Computed values

WC gives Fe2CoNi in Pmmm a density of states within about 0.4 eV of the Fermi energy of 1.295 states/eV per atom, a spin polarization near the Fermi level of -13.78 % and a largest atomic spin magnetic moment of 2.436 Bohr magnetons.

SOGGA gives CuNi in P-6m2, no. 187 (SL with (m, n) = (1, 1)) a density of states within about 0.4 eV of the Fermi energy of 1.204 states/eV per atom.

r2SCAN meta-GGA gives YSn in Cmcm, no. 63 a density of states within about 0.4 eV of the Fermi energy of 0.509 states/eV per atom.

WC gives δ′-NbN in P63/mmc a density of states within about 0.4 eV of the Fermi energy of 0.220 states/eV per atom.

r2SCAN+rVV10 gives Ge2Po2TeS in Pm (1 + 1 superlattice) a density of states within about 0.4 eV of the Fermi energy of 0.252 states/eV per atom.

r2SCAN meta-GGA gives Zn2Si in Fm-3m, no. 225 a density of states within about 0.4 eV of the Fermi energy of 0.199 states/eV per atom, a Hill shear modulus of 31.21 GPa, a Young's modulus E in the Hill approximation of 83.17 GPa, an elastic stiffness c11 of 111.3 GPa, an elastic stiffness c12 of 68.34 GPa and an elastic stiffness c44 of 40.09 GPa.

r2SCAN+SOC gives Hf2ZrTaW4Si4 in Amm2, no. 38 (SL with (m, n) = (1, 1)) a density of states within about 0.4 eV of the Fermi energy of 0.588 states/eV per atom.

DFT-LDA predicts that Hf2ZrTiSi4 in Pm has a density of states within about 0.4 eV of the Fermi energy of 0.338 states/eV per atom.